wurtzite AlN [P63mc], Bi on Al's site, charge +2, no free-carrier scattering, 1e20 defects/cm³, averaged over directions by HSE06 (partly with r2SCAN force constants) + T-matrix and Boltzmann transport (remark: the same calculation in r2SCAN missed its lab check on dopants that give free carriers; the defect's scattering is probably a little low; from a small supercell, whose images affect the defect strongly) => phonon thermal conductivity k$_{ph}$ at 300 K for a Casimir length of 20 nm 27.7 W/mK, phonon thermal conductivity k$_{ph}$ at 300 K for a Casimir length of 100 nm 54.4 W/mK, phonon thermal conductivity k$_{ph}$ at 300 K for a Casimir length of 1000 nm 77.5 W/mK